{"formula": "Ni3Ag3Sn2", "sg": "R-3m", "case": "(11-20) surface, 4.3 Å film", "xc": "HSE06", "density of states within about 0.2 eV of the Fermi level [states/eV per atom]": 0.232}
{"formula": "strontium gallium oxide Sr₃Ga₂O₆", "sg": "I4/mmm, #139", "case": "(101) facet, 11.3 Å thick film", "xc": "MS1", "ionization energy [eV]": 4.88}
{"formula": "CuAgB₂F₁₀", "sg": "P4, #75", "xc": "SevenNet-l3i5 (machine-learned potential)", "energy of formation [eV/atom]": -2.19}
{"formula": "ScIn7N8", "sg": "C2/m", "case": "neutral Li interstitial, 32-atom cell, from the pure elements", "xc": "optB88-vdW", "remark": "doubtful: it includes the strain energy of another functional's geometry", "defect formation energy [eV]": 2.46}
{"formula": "Au-Cu compound Au₃Cu", "sg": "Pmmm, #47", "case": "(110) facet, 6.1 Å thick film", "xc": "r2SCAN", "work function [eV]": 5.05}
{"formula": "lanthanum gallium nitride La₂GaN₃", "sg": "C2/c, #15", "case": "(001) facet, 17.8 Å thick film", "xc": "PBEsol", "electron affinity [eV]": 2.43}
{"formula": "Mg-La-Ir-Rh compound Mg₄La₂IrRh", "sg": "Amm2, #38", "case": "Li_Mg (next to 2 Ir, 5 La, 4 Mg and 1 Rh), 1 of 12 replaced", "xc": "SCAN+rVV10", "remark": "doubtful: it includes the strain energy of another functional's geometry", "substitution energy [eV]": 0.46}
{"formula": "vanadium aluminum carbide V₅Al₂C₃", "sg": "R3̄m, #166", "case": "neutral Va_C (site 1 of 2), 40-atom simulation cell, with respect to the elemental phases", "xc": "HSE06", "remark": "doubtful: it includes the strain energy of another functional's geometry", "defect formation energy [eV]": 2.84}